When strontium mercury oxide (SrHgO2) (space group #166) is calculated with LDA, the calculated band gap is 2.36 eV.
We ran GGA-PBEsol on MgO (space group Fm-3m) (+2% biaxial strain in the (110) plane) and found that its calculated band gap is 4.24 eV. Experimentally, unstrained MgO (rocksalt, Fm-3m) has a band gap of 7.77 eV (300 K).